formula & system & method & remark & relaxation of the metal-layer spacing d_1,2 compared with the bulk crystal (first layer on the side with the higher vacuum energy level) [%] & relaxation of the metal-layer spacing d_2,3 compared with the bulk crystal (first layer on the side with the higher vacuum energy level) [%] & relaxation of the metal-layer spacing d_3,4 compared with the bulk crystal (first layer on the side with the higher vacuum energy level) [%] & relaxation of the metal-layer spacing d_4,5 compared with the bulk crystal (first layer on the side with the higher vacuum energy level) [%] \\
\hline
t-Hf$_{0.5}$Zr$_{0.5}$O$_2$ (101) slab in vacuum (P42/nmc, 5 cation layers) & orientation given in the axes of a 3.6 × 3.6 × 5.2 Å cell, Hf planes alternating with Zr planes, 2 H$_2$O per surface, in-plane cell area 45 Å² & r²SCAN+rVV10 & not checked against measurements; it may have no barrier to the lower form; sensitive to the arrangement of H; only metastable & 2.9 & 1.2 & 1.2 & 3.2 \\